DFT results

formula & symmetry & theory & result \\
\hline
Ni8ZnSi2 & No. 71 & DFT-r2SCAN & Ni 3d orbital occupancy per atom 8.9; centroid of the occupied Ni 3d PDOS (EF = 0) -1.92 eV; Zn 3d orbital occupancy per atom 9.9; centroid of the occupied Zn 3d PDOS (EF = 0) -7.30 eV; Si 3p orbital occupancy per atom 3.2; centroid of the occupied Si 3p PDOS (EF = 0) -4.75 eV \\
HfFe2Al10 & No. 63 & DFT-r2SCAN & ħω_p 1.79 eV; rms electron group velocity at EF 2.81 ×10⁵ m/s; figure of merit ρ0λ 46.8 ×10⁻¹⁶ Ω m²; lowest plasma frequency ωp 1.72 eV; ωp,max 1.85 eV; ρλ along the most favorable axis 45.1 ×10⁻¹⁶ Ω m² \\
MAX-phase Ti2GaC & - & DFT-r2SCAN & abs. cross section per particle volume (small sphere in water, 400–700 nm) 13 μm²/μm³; abs. cross section per particle volume (small sphere in water, 700–1350 nm) 5.3 μm²/μm³ \\
C12H12GdNaO12 & No. 20 & r2SCAN+rVV10 & average on-site plus induced spin moment μs per Gd 7 Bohr magnetons \\
BaWN3 & No. 14 & DFT-r2SCAN & calculated E_gap 1.74 eV \\
VNiRuIr & Pmmm & DFT-r2SCAN & volume per atom 12.7 Å³ per atom \\
SrScZn2Ga2 & P-3m1 & DFT-r2SCAN & heat of formation -0.54 eV atom⁻¹ \\
Y4Mo4O11 & Pbam & r2SCAN+U & conduction-band density-of-states effective mass 7.0 m0; conduction-band effective DOS at room temperature 4.7e+20 cm^-3; energy difference from the first conduction band to the next with the same spin 0.00 eV; hole effective mass mp* 5.2 m0; hole DOS mass mdh 6.6 m0; Nv at room temperature 4.3e+20 cm^-3 \\